Simulation summary

Hf2Te in C2/m, #12, (100) slab, t_film = 7.5 Å | r2SCAN | specific surface energy 0.90 J m⁻²
Rb2CuAuCl6 in I4/mmm, #139, (100) slab, t_film = 10.5 Å | r2SCAN+D3(BJ) | specific surface energy 0.26 J m⁻²